Computed values

## PdPb2 (space group I4/mcm, tetragonal)
r2SCAN+rVV10 results
cohesive energy: 3.78 eV atom⁻¹

## BaAg2SnS4 (space group I222, orthorhombic)
r²SCAN results
cohesive energy: 3.79 eV atom⁻¹